Calculated properties

Task: estimate the Boltzmann equation in PET-MAD, on a structure that the potential relaxed and DFT didn't result for Cs2AsP (P212121, No. 19) (temperature: 300).
Answer: mean lattice thermal conductivity at 300 K by the Boltzmann equation in a learned potential 0.38 W/(m K), lattice thermal conductivity in its best direction at 300 K by the Boltzmann equation in a learned potential 0.56 W/(m K), lattice thermal conductivity in its worst direction at 300 K by the Boltzmann equation in a learned potential 0.28 W/(m K), ratio of the best direction's lattice thermal conductivity to the worst's at 300 K by the Boltzmann equation in a learned potential 2.00, mean lattice thermal conductivity with one isotope of each element at 300 K by the Boltzmann equation in a learned potential 0.38 W/(m K) and mean width of the phonons, as a share of their frequency, at 300 K by the Boltzmann equation in a learned potential 4.3 %